FeRh2Ge (I4/mmm), (100) surface, 7.9 Å film by HSE => calculated bandgap 0.00 eV